[r2SCAN] TiSi2 (space group Cmcm), I migration by the interstitial mechanism, at rest I takes a site of Si and pushes that atom out, at the highest saddle for diffusion within the (010) plane, I next to 2 Ti and 8 Si, host Si displaced off the lattice sites: shortest I-Ti distance = 2.57 Å, shortest I-Si distance = 2.68 Å, distance of I from the nearest ideal Si site (a vacated one) = 1.25 Å, length of I's hop = 2.12 Å
[r2SCAN] Ti2N (space group P42/mnm), interstitial I, most stable site, I next to 8 Ti and 3 N, host Ti/N displaced off the lattice sites: shortest I-Ti distance = 2.41 Å, shortest I-N distance = 2.80 Å, distance of I from the nearest ideal Ti site (a vacated one) = 1.73 Å, distance of I from the nearest vacated N site = 2.2 Å